Crystal, Space group, Method, B0 [GPa]
Ti3Ta3Si4, Amm2, PET-OMat-S (machine-learned potential), 174